LAK on r²SCAN geometries predicts that an O atom (bonded to 3 In at 2.07 to 2.14 Å) in InGaZnO$_4$ in a low-density amorphous state at 4.75 g/cm³ (quenched structure 2, no defects) (remark: such values missed their lab check; a learned potential made the glass; the sign means little, as η is near 1) has a C_Q(¹⁷O) of -3.35 MHz.
CCSD(T)//ωB97X-D3(BJ) gives the gas-phase ligand exchange PtCl2(CO)2 + AlH(CH3)2 → PtHCl(CO)2 + Al(CH3)2Cl (remark: not checked against measurements) a 298 K reaction enthalpy of -151.6 kJ mol⁻¹.
r²SCAN+rVV10 gives a vacuum-separated ZrO$_2$ (001) slab containing 6 cation layers and constructed from the monoclinic structure (space group P21/c) (surface loading of 2 H$_2$O for every 27 Å² of each face) (remark: this method missed its lab check) an E$_{surf}$ (mean of both faces, relative to the crystal and free H2O at 0 K) of -0.05 J m-2 and an adsorption energy per H$_2$O relative to the bare film (negative if favorable) of -1.573 eV.
PBEsol gives rutile TiO2 ((001) film strained 25% of the way to the lattice of MoO2, space group I212121) (remark: not checked against measurements; its symmetry isn't settled) a strain energy relative to the unstrained cell of 11.5 meV per formula unit, a mean of the two in-plane principal stresses (tension taken as positive) of 4.1 GPa and an in-plane biaxial strain (tensile positive) of 1.37 %.
scalar-relativistic r²SCAN gives the Se–Te pair (neutral atoms, isolated) (lowest state found, a positive value means Te is the positive end of the dipole) a dipole moment μ at an interatomic distance of 0.3 Å of -4.19 D, a dipole moment μ at an interatomic distance of 0.35 Å of -0.15 D, a dipole moment μ at an interatomic distance of 0.4 Å of 0.61 D, a dipole moment μ at an interatomic distance of 0.45 Å of -2.58 D, a dipole moment μ at an interatomic distance of 0.5 Å of -0.26 D and a dipole moment μ at an interatomic distance of 0.6 Å of -0.67 D.
optB88-vdW//rev-vdW-DF2 predicts that hfac* → CF$_3$C(O)CC(CF$_3$)O* + H* on the Rh(211) surface (hfac: hexafluoroacetylacetonate) (remark: the same calculation in rev-vdW-DF2 missed its lab check) has an E$_a$ from the adsorbed reactant of 0.95 eV.
r2SCAN predicts that a N interstitial in dipalladium silicide (P-62m) (most stable position, N coordination: 2 Si) has a Bader charge on N of -1.72 e and a QTAIM atomic basin volume of N of 11.1 Å3.
HSE06 predicts that η-AuSn$_4$ (Ccce) (crystal structure from r2SCAN, cell edges c, a, b in order of increasing length) has a ⟨v$_F$⟩ of 9.88 ×10⁵ m/s.
r²SCAN+rVV10 gives the band of the O-H stretch of OH bonded to Si (one mode per cell) at the reacting site before the step O-SiH3* + H2O → O-SiH2(OH)* + H2 (earlier: SiH3(NiPr2) binds at O-H and loses NiPr2 as HNiPr2) on SiO$_2$(101) (α-cristobalite, 4.9 single silanols/nm²) (1.6 nm² supercell) (remark: not checked against measurements) an IR band intensity per simulation cell (electric field along the surface normal) of 44 km/mol.
r2SCAN predicts that a Ga atom (bonded to 4 O; to 5 O without the defect; 3.45 Å from the defect) at interstitial H (charge -1; as a hydroxyl; nearest metals Ga at 2.4 Å, Zn at 2.6 Å, Zn at 2.8 Å, In at 2.9 Å and Ga at 3.0 Å) in amorphous In-Ga-Zn-O (In:Ga:Zn = 4:2:3) (remark: such values missed their lab check; a learned potential made the glass; metals trap two of the electrons, and in HSE06 such forms are almost never as stable as charge +1) has a nuclear quadrupole coupling constant C_Q of ⁷¹Ga of -16.4 MHz and an electric field gradient asymmetry parameter of 0.86.
r²SCAN+rVV10 gives the reaction N-H* + Zr(NMe2)4 → N-Zr(NMe2)3* + HNMe2 (Zr(NMe2)4 = tetrakis(dimethylamido)zirconium) on a-Si$_3$N$_4$ with 4.3 NH$_2$/nm² and 4.3 NH/nm² (1.16 nm² surface unit cell) (remark: not checked against measurements; includes a surface proton's move; its edge-sharing tetrahedra may be unusually reactive; one patch of a glass that a learned potential made; the slab has a lower form) an E(adsorbed products) − E(separated reactants) of -1.06 eV, a net reaction energy with reactants and products at infinite separation of -0.40 eV, a reaction energy including product desorption, relative to the separated reactants, with the surface annealed of -1.10 eV and a gaseous product desorption energy of 0.66 eV.
RPBE gives tantalum(III) nitride (P-6m2) (WC-type, uniaxial tension along [10-11], other stress components relaxed) (remark: not checked against measurements) an engineering tensile strain at peak stress of 11.3 %.
HSE06 gives a vacancy of Ti in anatase TiO2 (I41/amd) (charge -1, spin 1/2, about Cs symmetry, nucleus: Ti with 6 O at 1.85 to 2.04 Å, 2.04 Å from the atom with the most spin) (remark: this charge is never the stable one; the state is in doubt) a p-projected spin magnetization within the atom's PAW sphere of -0.003 electrons and an atomic d spin population ρ$_d$ (PAW sphere) of -0.018 electrons.
r²SCAN+rVV10 with HSE06 band edges predicts that Mg on W's site in 2H-WSe2 (P63/mmc) (in the growth that favours it most, with chemical potentials relative to the elements of -2.88 eV for Mg and -1.7 eV for W) (remark: not checked against measurements) has a formation energy E$_f$ of the defect with charge 0 for a Fermi level at the top of the valence band of 3.56 eV, a formation energy E$_f$ of the defect with charge -1 for a Fermi level at the top of the valence band of 3.94 eV, a formation energy E$_f$ of the defect with charge -2 for a Fermi level at the top of the valence band of 5.01 eV, a formation energy E$_f$ of the defect with charge -3 for a Fermi level at the top of the valence band of 6.53 eV and a formation energy for E$_F$ in the middle of the band gap of 3.19 eV.
PBEsol + non-self-consistent spin-orbit coupling on rescaled r²SCAN geometries gives an isolated 4.98 nm thick (111) slab of metallic silver (Fm-3m) (number of atomic layers: 21, T: 300 K, transport axis: [1-21]) (remark: not checked against measurements) a Sharvin conductance per unit width of 53.8 G₀/nm, a G$_{ballistic}$/A of 0.849 ×10¹⁵ S/m², a ballistic conductance per unit area relative to bulk of 0.959 and a conductivity relative to bulk at the same constant relaxation time of 0.936.
r²SCAN molecular dynamics predicts that the recoil ejection of NH2 from the surface of aminated monoclinic HfO2(001), with 3.8 bridging NH2 and 3.8 bridging OH per nm² (center-of-mass impulse on NH$_2$ along the outward normal, with its N atom 0.82 Å below the highest atom and 2 N-Hf bonds to the substrate, cell area 1.06 nm², T = 0 K) (remark: not checked against measurements; the threshold for a recoil of one of its atoms alone could be quite different) has a recoil ejection threshold of 5.79 eV and a threshold recoil energy normalized to the frozen-atom removal energy of 1.16.
PBE0-D3(BJ)/SMD//B3LYP-D4 predicts that the solution-phase Si-Si bond oxidation of SiHF$_2$-SiH$_3$ (Si cluster model, oxidizer: H$_2$O$_2$, solvent: water) (microsolvated by 3 additional H2O, c(etchant) = 1 mol/L, oxidation in multiple steps) (remark: this method missed its lab check) has a free energy of the pre-reaction complex with respect to the isolated reactants at 25 °C of 27.9 kJ mol⁻¹, an activation free energy ΔG‡ from the isolated reactants to TS1 at 25 °C (H transfer with formation of the Si-O bond) of 32.4 kJ mol⁻¹, a free energy of the adduct intermediate relative to the isolated reactants at 25 °C of 28.5 kJ mol⁻¹, a ΔG‡ of TS2 for Si–O formation with Si–Si cleavage, O–O cleavage and H transfer at 25 °C, measured from the separated reactants of 47.9 kJ mol⁻¹ and a ΔG of the product complex vs. separated reactants (25 °C) of -493.9 kJ mol⁻¹.
HSE06 predicts that a Zn atom (bonded to 4 O at 1.96 to 2.02 Å; 2.2 Å from the defect's centre; 1.5 Å into the amorphous In3GaZn2O8 from the interface) at an O vacancy (charge +2; 1.6 Å into the amorphous In3GaZn2O8 from the interface) in a stack of amorphous HfO2 on amorphous In3GaZn2O8 (remark: one small model of the interface; includes a wider rearrangement of the stack) has a ground-state Zn partial charge from intrinsic atomic orbitals of 1.52 e.
B2GP-PLYP-D3(BJ)//ωB97X-D3(BJ) gives the gas-phase dissociative electron attachment e⁻ + AlMe2 → AlMe + CH3⁻ (remark: not checked against measurements) an E$_{th}$ (thermochemical, 0 K) of 1.90 eV.
PBEsol predicts that an α-In$_2$Se$_3$-structured Ga$_2$S$_3$ single layer (in a form with sixfold metals and the middle anion centred (AbCaB), on the polar form's lattice) (remark: not checked against measurements) has a total energy referenced to the polar state of 339.54 meV per 5-atom cell.
RPBE//rev-vdW-DF2 predicts that the reaction SiH(CH3)3* → Si(CH3)3* + H* on Ir(111) precovered with 11.6 F per nm² (1.03 nm² cell) (remark: any barrier to entering the layer is left out) has an E$_{TS}$ relative to the gas-phase reactant of 0.02 eV.
r²SCAN on PBEsol geometries gives a random distribution of Al on the Rh sublattice of rhodium aluminide (Pm-3m) (11.8 defects per 100 lattice sites, i.e. 24% of the Rh sublattice) (remark: a cell changed shape, which a film might not allow) an approximate relative contribution of rhodium to the PDOS at E$_F$ of 89 % and an approximate relative contribution of aluminum to the PDOS at E$_F$ of 11 %.
DD-PBE0 on HSE06 geometries gives a N interstitial in bixbyite diindium trioxide (charge +1, spin 1, about C1 symmetry, nucleus: O with 4 In at 2.17 to 2.23 Å, 2.72 Å from the atom with the most spin) a ¹⁷O isotropic hyperfine coupling constant of -3.98 MHz, a ¹⁷O anisotropic HFCC A$_{aniso}$ (A∥ = A$_{iso}$ + 2A_aniso) of -2.42 MHz and an integrated spin magnetization in the atom's Voronoi volume of 0.032 electrons.
r²SCAN+rVV10 predicts that SiMe3Cl adsorbed on a free monolayer of WS2 (undissociated, 0.72 molecules/nm²) (remark: not checked against measurements) has an energy of adsorption, negative when adsorption is favorable of -0.36 eV.
ωB97X-D3(BJ) gives the transition state for conversion of MoO$_2$Br$_2$ and N$_2$H$_4$ into MoO$_2$(NH$_2$NH)Br and HBr by homogeneous vapor-phase protonolysis (elementary reaction 1 of 2 in the spin-singlet route) a H-Br bond distance (bond that forms during the reaction) of 2.07 Å and a Mayer bond order for the hydrogen–bromine bond established in the course of the reaction of 0.29.
harmonic transition-state theory on r²SCAN+rVV10//rev-vdW-DF2 gives the reaction Al(C2H5)3I* → Al(C2H5)3* + I* on Al-terminated Al3Ti(110) (remark: the same calculation in rev-vdW-DF2 missed its lab check on barriers; only an estimate, as no saddle converged; a reactant or product has no intact minimum) a log10 k$_{fwd}$ (s⁻¹) at 200 °C of 9.0, a log10 k$_{fwd}$ (s⁻¹) at 300 °C of 9.8 and a log10 k$_{fwd}$ (s⁻¹) at 400 °C of 10.3.
r²SCAN+rVV10 gives HCOOH adsorbed on Ru(0001), with a full layer of H in fcc hollows (coverage 0.99 per nm², intact) a closest-contact distance between adsorbate O and surface Ru atoms not bonded to each other of 3.27 Å, a largest change in d(C–O) from the free to the adsorbed molecule of -0.010 Å, a largest change in d(O–H) from the free to the adsorbed molecule of 0.006 Å and a largest change in d(C–H) from the free to the adsorbed molecule of 0.001 Å.
RPBE//rev-vdW-DF2 predicts that HN(CH$_3$)$_2$ ligand loss from Mo(HN(CH$_3$)$_2$)(NH)* to give Mo(NH)* and HN(CH$_3$)$_2$* on the Mo/N-terminated β-Mo$_2$N(001) surface (remark: this method puts whole depositions too far uphill; the program warned about an electronic state) has a ΔE of reaction with adsorbates at infinite separation of 0.43 eV.
RPBE on r²SCAN geometries gives vacancy-assisted Cu migration in titanium(IV) carbide (Fm-3m) (substitutional on the Ti site, paired with V_Ti) (remark: not checked against measurements; a lower path may be missing; activation energies built on it missed their lab check) a migration energy along [111] of 3.91 eV, an E$_m$ (3D), upper bound of 3.91 eV and an energy of the highest solute–vacancy exchange transition state above the lowest-energy solute–vacancy pair of 2.33 eV.
PW6B95-D3(BJ)//ωB97X-D3(BJ) gives the gas-phase reaction HfCp2Cl2 + SiH(OSiH3)3 → Hf(Si(OSiH3)3)Cp2Cl + HCl (second reactant: a molecular model of a hydride; surface modeled: silica) (remark: not checked against measurements) an enthalpy of activation at 298 K (singlet pathway, from separated reactants) of 179.4 kJ mol⁻¹.
r²SCAN + a Boltzmann size-effect model predicts that Al$_2$Ti (Cmmm) ((111) top surface, in-plane current perpendicular to [10-1], single crystal, fully diffuse surfaces, setting with a < b) (remark: not checked against measurements; its bulk resistivity comes from a calculation that missed its lab check) has a square-wire resistivity at 295 K and 5 nm linewidth of 66.0 micro-ohm cm, a square-wire resistivity at 295 K and 10 nm linewidth of 40.8 micro-ohm cm and a square-wire resistivity at 295 K and 20 nm linewidth of 28.2 micro-ohm cm.
scalar-relativistic MP2 predicts that an isolated pair of neutral Co and W atoms (lowest electronic state found, relative to the separate atoms) (remark: not checked against measurements; lacks spin-orbit coupling, which matters here; less sure, as one determinant describes the pair poorly) has a pair interaction energy at an interatomic distance of 2 Å of -0.468 eV.